DFT results

1. SrTa<sub>2</sub>O<sub>6</sub> (strontium metatantalate) [No. 162], (10-10) in-plane biaxial strain of -1.2%: r2SCANh calculated bandgap 5.81 eV [measured: unstrained SrTa2O6 (orthorhombic, Pnma): band gap = 4.4 eV]